Computed values

Within DFT-r2SCAN, Sc2Hf3Ge4 (P21/c, #14) is found to have a shear modulus of 68 GPa and a Young's modulus of 170 GPa.
Within r²SCAN+rVV10, quasi-harmonic to first order, Zr3Ag4Zn2 (Cccm, #66) is found to have a mean linear thermal expansion at 300 K by r2SCAN of 12.8 10⁻⁶/K, a mean linear thermal expansion from 300 to 1000 K by r2SCAN of 13.3 10⁻⁶/K, a mean Grüneisen parameter at 300 K by r2SCAN of 1.95 and a thermal pressure coefficient at 300 K by r2SCAN of 4.42 MPa/K.
chalcopyrite CuGaTe2 (I-42d) was studied in DFT-HSE06, where its least vertical distance from the electrons' band to the next, near its edge, in HSE06, up to 5 eV equals 0.10 eV.
Within Meep, on r²SCAN, ordered YGe0.25Si0.75 (Pmm2, #25) is found to have a wire-grid extinction ratio at 365 nm of 32.4 dB and a wire-grid transmittance at 365 nm of 65 %.